Simulation summary

Ga3In5Te4Se4 in P3m1, #156, at 2 GPa
functional: HSE06+D3
lattice constant a: 4.009 Å
c lattice constant: 33.13 Å
density: 5.796 g cm⁻³
mean nearest-neighbour distance: 2.630 Å
minimum distance from In to its nearest neighbors: 2.594 Å
distance from In to its farthest first-shell neighbor: 2.767 Å

rock-salt CdTe, +1.5% equibiaxial strain in (111)
functional: r2SCAN meta-GGA
lattice constant a: 6.116 Å
density: 6.974 g cm⁻³
mean nearest-neighbour distance: 3.058 Å
minimum distance from Cd to its nearest neighbors: 3.058 Å
distance from Cd to its farthest first-shell neighbor: 3.058 Å
strain along the (111) plane normal: -1.505 %
lab value: unstrained CdTe (sphalerite, F-43m): density = 5.8569 g/cm³ (298 K, X-ray density)

PtPdSi2 in P21/m, +2.4% biaxial strain in the (010) plane
functional: r2SCAN meta-GGA
lattice constant a: 5.713 Å
unit-cell parameter b: 3.456 Å
c lattice constant: 6.169 Å
density: 9.753 g cm⁻³
mean nearest-neighbour distance: 2.446 Å
minimum distance from Pd to its nearest neighbors: 2.446 Å

SrTiN2O8 in C2/c, -3.6% biaxial strain in the (100) plane
functional: r2SCAN meta-GGA
lattice constant a: 16.55 Å
unit-cell parameter b: 4.652 Å
c lattice constant: 7.492 Å
density: 3.655 g cm⁻³
mean nearest-neighbour distance: 1.495 Å
minimum distance from Sr to its nearest neighbors: 2.499 Å